Calculated properties

compound	space group	case	method	volume in LDA [Å³ per atom]	formation energy in LDA [eV per atom]
GaBi	P4/nmm	compare: elements	LDA	25.66	0.057
CdLuTl5Zr	P4/mmm, #123	compare: mixture	LDA	22.67	-0.166